With HSE06, we obtain for TaRu2 (space group Cmmm) a density of states within about 0.2 eV of the Fermi level of 0.699 states/eV per atom.

Calculations on ZnLaScCd (space group F-43m) with r2SCAN yield a density of states within about 0.2 eV of the Fermi level of 1.131 states/eV per atom and a mean Fermi velocity of 2.790 10⁵ m/s.